formula  space group  system  method  remark  result
MoNiP2  P63/mmc  interstitial Al  DFT-r2SCAN  with one Ni atom pushed out of its site, with the framework broken  binding energy of one added Al atom -2.01 eV
Zr4InN2  Cmcm  Al_i  DFT-r2SCAN  -  binding energy of one added Al atom -4.45 eV; voltage for one added Al atom -1.48 V; volume that one added Al atom takes up 20.1 Å³; change of the cell's net moment with one Al atom added 0.00 μB
Hf4Co2Cd5  P2/m  Al_i  DFT-r2SCAN  with one Cd atom pushed out of its site, with the framework broken  binding energy of one added Al atom -0.09 eV
Zr8C4O3  C2/m  Al_i  DFT-r2SCAN  with one O atom pushed out of its site, with the framework broken  binding energy of one added Al atom -3.30 eV
Ti2Ge3Si  C222_1  Al_i  DFT-r2SCAN  with the framework broken  binding energy of one added Al atom -3.00 eV
Ta3Ge  P4_2/n  Al_i  DFT-r2SCAN  -  binding energy of one added Al atom -3.35 eV; voltage for one added Al atom -1.12 V; volume that one added Al atom takes up 18.0 Å³; change of the cell's net moment with one Al atom added 0.00 μB
In3AlN4  Cm  Al_i  DFT-r2SCAN  may include the filling of a band, with the framework broken  binding energy of one added Al atom -2.34 eV
Cd5ZnO6  C2/m  interstitial Al  DFT-r2SCAN  may include the filling of a band  binding energy of one added Al atom 0.78 eV; voltage for one added Al atom 0.26 V
Ti3SiN2  P6_3/mmc  Al_i  DFT-r2SCAN  with the framework broken  binding energy of one added Al atom -2.30 eV
Hf12TiN7  R-3  interstitial Al  DFT-r2SCAN  -  binding energy of one added Al atom -3.22 eV; voltage for one added Al atom -1.07 V; volume that one added Al atom takes up 19.9 Å³; change of the cell's net moment with one Al atom added 0.00 μB
HgCdTeSe  R3m  Al_i  r²SCAN+rVV10  -  binding energy of one added Al atom -2.05 eV; voltage for one added Al atom -0.68 V; volume that one added Al atom takes up 33.7 Å³; change of the cell's net moment with one Al atom added 0.00 μB
Mg2Ag5Sn  Pbam  interstitial Al  DFT-r2SCAN  with the framework broken  binding energy of one added Al atom -1.42 eV